| compound | space group | system | method | remark | result |
|---|---|---|---|---|---|
| reaction Ru(hfac)2(CO)2* → Ru(CF3C(O)CC(CF3)O)(hfac)(CO)2* + H* on Ru(0001) precovered with 13.2 Al per nm² | - | 1.59 nm² cell, hfac: hexafluoroacetylacetonate | harmonic transition-state theory on RPBE//rev-vdW-DF2 | the barrier may be too high, as the path starts above the reactants' lowest state; the surface itself rearranges; the layer rearranges into a higher form than its reference, and a lower one may exist; the search may have missed a lower arrangement of the layer; may be too fast, as any rise to the separated fragments isn't counted | common logarithm of the reaction probability per molecule striking the surface from the gas at 300 °C -23.7 |
| S-substituted 4H-SiC (P63mc, dopant concentration 7.6×10²⁰ cm⁻³, 1.56% of Si positions) | - | periodic dopant array (neutral), hexagonal site, first shell 4 C, lattice not relaxed for doping (undoped r2SCAN), Cs point group at the site, without SOC | r²SCAN | not checked against measurements; another form is close in energy, and other methods may prefer it | mean energy of the S s level in the conduction band (above the valence band edge) 2.64 eV; bottom of the S s level in the conduction band (above the valence band edge) 2.44 eV; top of the S s level in the conduction band (above the valence band edge) 2.78 eV; filling of the S s level in the conduction band 0.0 %; share on S of the S s level in the conduction band 28 % |
| BH3 adsorbed on Mo(110) precovered with 4.5 N(CH3)2 per nm² | - | 1.12 nm² cell | rev-vdW-DF2 | the layer rearranges into a higher form than its reference, and a lower one may exist | net Bader charge of the adsorbate -0.76 e; Δφ on adsorption 0.07 eV; highest harmonic vibrational frequency of the adsorbate 2290 1/cm |
| Bi at an Ir site in a-Ir$_{45}$Ta$_{55}$ | - | average over sites | PBEsol on r2SCAN geometries | the same calculation in r2SCAN missed its lab check; a learned potential made the glass; only 1 site gave a value; sites were chosen for an easy hop of the host's atom | activation energy of the vacancy hop relative to that of Ir itself (difference in barriers minus vacancy binding) -0.88 eV |
| reaction Rh(acac)(cod)* → Rh(cod)* + acac* on Rh(111) precovered with 7.6 O per nm² | - | 1.57 nm² cell, acac: acetylacetonate, cod: 1,5-cyclooctadiene | RPBE//rev-vdW-DF2 | the layer rearranges into a higher form than its reference, and a lower one may exist; the layer has a lower arrangement that the search missed; the search may have missed a lower arrangement of the layer; the reactant is unbound in this method, so this means little | activation barrier relative to the adsorbed reactant 1.27 eV |
| fluorinated (001) surface of monoclinic HfO$_{2}$ with a bridging F coverage of 7.6 nm⁻² | - | O atom (bonded to C, and to Hf of the surface; one of 2 alike) of intact adsorbed Mo(CO)6, adsorbate coverage of 0.95 per nm² | PBEsol ΔSCF on r2SCAN+rVV10 geometries | its lab check passed, but had no case like this; one of several forms of this termination; the surface is metastable, as it has a lower form | binding energy E$_{b}$ of the oxygen 1s level with respect to the vacuum level of the surface without adsorbates (calibrated to one measured line) 539.83 eV; E$_{B}$(O 1s) − E$_{B}$(substrate O 1s) 3.32 eV |
| cubic boron arsenide | F-43m | cleavage along the (111) plane, cleaved between atomic layers 2.07 Å apart, one surface B-terminated and the other As-terminated | r²SCAN | - | traction at a rigid opening displacement of 0.15 Å 19.0 GPa; traction at a rigid opening displacement of 0.3 Å 28.0 GPa; traction at a rigid opening displacement of 0.45 Å 31.3 GPa; traction at a rigid opening displacement of 0.54 Å 31.8 GPa; traction at a rigid opening displacement of 0.6 Å 31.6 GPa; traction at a rigid opening displacement of 0.8 Å 29.7 GPa |
| bare Ni(111) surface | - | ordered monolayer of the phosphonic acid C8H19O3P (R-PO(OH)2 → RPO3* + H2, R = octyl), 3.85 molecules per square nanometre, with 1 in the computational cell | r2SCAN+rVV10 on rev-vdW-DF2 geometries | not checked against measurements; uncertain by about 0.2 μB | adsorption-induced change in the spin magnetic moment of the ferromagnetic slab 0.3 μB per molecule |
| amorphous SiOCN with 11% H (modelled as Si40O40N18C10H14) | - | reaction Si-O + CH3OH → Si-OCH3 + H-O of one molecule with one Si-O bond, at one 1.62 Å bond picked as typical, with the attacked Si bonded to 2 O and 2 N, and the leaving O to 2 Si at an angle of 130° to the bond | r2SCAN+rVV10 | the glass is a bond-switching model | ΔZPE of the pre-reaction complex (vs. free molecule + bare glass) 0.11 eV; change in zero-point energy from the isolated gas molecule and empty glass to the transition state 0.02 eV; ΔZPE of reaction (vs. free molecule + bare glass) 0.13 eV |
| cleavage of the Si-H bond of Si(CH$_{3}$)$_{3}$-H (a cluster model of hydrogen-rich SiC or SiCO) by HF$_{2}$⁻ in aqueous solution | - | microsolvated by 3 additional H2O, c(etchant) = 1 mol/L, direct path without an adduct | LC-ωPBE-D3(BJ)/SMD//B3LYP-D4 | this method missed its lab check; the change with temperature is unreliable | common logarithm of the transition-state theory (TST) rate per bond per second in 1 molar etchant at 80 °C -3.8 |
| α-cristobalite SiO2(101) with 4.9 single silanols per nm² | - | band of the O-H stretch of hydrogen-bonded OH bonded to Si (the higher in wavenumber of 2 such; one mode per cell) at the reacting site after the step Ru(chd)(CO)3 → Ru(chd)(CO)2* + CO (chd = 1,3-cyclohexadiene), 1.6 nm² cell | GGA-PBEsol | the product may have lower forms | avg. bond length (stretching bonds) 0.979 angstrom |
| IrCp(CO)2 adsorbed on Ir(211) precovered with 7.7 NH per nm² | - | A = 1.82 nm² | RPBE//rev-vdW-DF2 | the same calculation in rev-vdW-DF2 missed its lab check on clean surfaces; an adsorbate's ring lies on the surface, and has nearly left its metal; a pose with a barely broken bond is lower; an adsorbed state may be short-lived; it may split as it lands | E$_{ads}$ − E$_{ads}$(clean surface), positive if weaker 2.46 eV |
| orthorhombic dinickel silicide | Pnma | interstitial In diffusion, short axis b, intermediate axis a, long axis c | RPBE on r2SCAN geometries | not checked against measurements | E$_{m}$ along [010] 1.58 eV; migration energy for three-dimensional diffusion 1.75 eV; dissolution energy of In at the rate-limiting saddle point (reference: bulk indium) 6.31 eV |
| amorphous Si$_{2}$N$_{2}$O surface with 1.7 NH$_{2}$/nm², 3.4 OH/nm² and 3.4 NH/nm² | - | etch step (*N)(*O)2SiF + HF(g) + NH3(g) → (*N)(*O)SiF2 + *OH + NH3(g) (HF breaking the Si-O back bond, with NH3 as the proton's relay), at the Si initially bonded to F (1.59 Å), O (1.62 Å), O (1.62 Å) and N (1.70 Å), breaking its 1.62 Å bond, 1.18 nm² cell | RPBE//r2SCAN+rVV10 | r2SCAN+rVV10 missed its lab check on barriers; a higher saddle may lie on the way; its edge-sharing tetrahedra may be unusually reactive; one patch of a glass that a learned potential made; one site of one small amorphous model; the saddle covers only a later part of the step; the saddle covers only part of the step; the surface is metastable, as it has a lower form | reverse barrier from the adsorbed products 0.56 eV |
| a-In–Ga–Zn–O with cation ratio In:Ga:Zn = 3:2:1 | - | Zn atom (bonded to 4 O; to 5 O without the defect; 3.80 Å from the defect) at an O vacancy holding one H (charge -1; as H on metal; the missing O was bonded to 1 In, 2 Ga and 1 Zn; nearest metals Ga at 1.8 Å, Ga at 2.2 Å, In at 2.5 Å, Ga at 3.0 Å and Zn at 3.2 Å) | HSE06 on r2SCAN geometries | such values missed their lab check; a learned potential made the glass; it may ionize in a larger cell; metals trap two of the electrons, and in HSE06 such forms are almost never as stable as charge +1; includes a lasting rearrangement of the glass; the sign means little, as η is near 1 | ⁶⁷Zn NQCC (C_Q) 22.1 MHz |
| amorphous In-Ga-Zn oxide (In:Ga:Zn = 2:3:1) | - | In atom (bonded to 5 O; 3.02 Å from the defect) at an O vacancy holding two H (charge +2; as one H on metal and a hydroxyl; the missing O was bonded to 2 In and 2 Ga; nearest metals Ga at 1.9 Å, Ga at 2.4 Å, In at 2.5 Å, In at 3.0 Å and In at 3.4 Å) | r²SCAN | such values missed their lab check, which had only other elements; a learned potential made the glass | ¹¹⁵In quadrupolar coupling constant C_Q 309 MHz; asymmetry parameter of the nuclear quadrupole interaction 0.06 |
| gas-phase ligand exchange SiH(N(CH3)2)3 + Zn(C2H5)2 → SiH(CH2CH3)(N(CH3)2)2 + Zn(N(CH3)2)(C2H5) | - | - | ωB97X-D3(BJ) | - | Si-C distance (new bond, first product) 1.87 angstrom; Mayer bond index for the Si-C bond formed in the first product 1.07; Hirshfeld charge q(Si) in the first product 0.40 e; length of the new zinc–nitrogen bond in the second reaction product 1.82 angstrom; MBO of the newly formed Zn–N bond in product 2 0.98; Hirshfeld partial charge q(Zn) in the second product 0.50 e |
| monoclinic (P21/c) HfO2 with Sc on 6.25% of the cation sites and V on 6.25% of the cation sites | - | stress-free, one quasi-random Hf28Sc2V2O64 cell | HSE06 on r2SCAN+rVV10 geometries | not checked against measurements | ΔE$_{HOMO}$ relative to the polar Pca2_1 phase, aligned at the anions 0.06 eV; conduction band edge relative to that of the polar Pca21 phase, with levels aligned at the anions 0.05 eV |
| trigonal diniobium nitride | P-31m | Pd diffusing by the vacancy mechanism, occupying the Nb lattice site, associated with a missing Nb atom | optB86b-vdW on r2SCAN geometries | not checked against measurements; activation energies built on it missed their lab check | migration barrier within the (001) plane 3.04 eV; upper limit on the migration energy for diffusion in all three dimensions 3.13 eV; highest saddle-point energy for solute jumps, relative to the most stable solute–vacancy pair 0.98 eV |
| CF$_{2}$ adsorbed on a hydroxylated MgO(111) surface with a bridging OH density of 13.1 nm⁻² | - | molecular adsorption, coverage 1.09 nm⁻² | r2SCAN+rVV10 | at best metastable, as a reacted form is lower in r2SCAN+rVV10 | deformation energy of the surface 0.83 eV; E(adsorbate in adsorbed geometry) − E(relaxed free adsorbate) 0.45 eV; interaction energy of the deformed adsorbate and surface -2.05 eV; nonlocal dispersion component of E$_{ads}$ -0.17 eV; zero-point vibrational energy difference upon adsorption 0.06 eV; highest harmonic wavenumber of the adsorbate 1033 1/cm |
| ordered Hf$_{0.5}$Zr$_{0.5}$O$_{2}$ | Pc | Ga$_\text{Hf}$–Ti$_\text{Hf}$ complex, polar orthorhombic phase, Hf and Zr in alternate (001) planes, charge 0, spin 1/2, about C1 symmetry, nucleus: Zr with 7 O at 2.03 to 2.29 Å, 3.53 Å from the atom with the most spin | DD-PBE0 on HSE06 geometries | hardly checked against measurements for such a metal; a lower, rearranged state exists; the isotropic part lacks core polarization | ⁹¹Zr dipolar hyperfine term T (A∥ = a$_{iso}$ + 2T) -0.50 MHz |
| silicon and titanium co-doped ZrO$_{2}$, antipolar orthorhombic phase (Pbca), at 3.12% and 3.12% of cation sites, respectively | - | cell and ions relaxed to zero stress, single Zr$_{30}$SiTiO$_{64}$ SQS cell | LDA | not checked against measurements | calculated E$_{g}$ (counting any defect levels) 3.0 eV |
| cubic gold | Fm-3m | vacancy-mediated Mg diffusion on the Au sublattice, path: the lowest for long-range travel | GGA-PBEsol | a rival form or path lies close; this method missed its lab check | migration barrier at a hydrostatic volumetric strain of -1.5% 0.687 eV; migration barrier at a hydrostatic volumetric strain of +1.5% 0.580 eV; migration energy at -2% biaxial strain in the (111) plane for the most favorable orientation 0.682 eV; migration energy at +2% biaxial strain in the (111) plane for the most favorable orientation 0.579 eV; lowest migration barrier over all orientations with uniaxial stress along [100] giving -1% strain 0.607 eV; lowest migration barrier over all orientations with uniaxial stress along [100] giving +1% strain 0.576 eV |
| bare tetragonal SrTiO3(001), TiO2-ended | - | ordered monolayer of the sulfonic acid C4H10O3S (R-SO3H → RSO3* + H*, R = butyl, H* on a surface anion), 4.95 molecules per square nanometre, with 3 in the computational cell | BEEF-vdW on rev-vdW-DF2 geometries | not checked against measurements | energy of reaction per attached molecule starting from the unfunctionalised substrate and the gas (negative if downhill) -1.79 eV |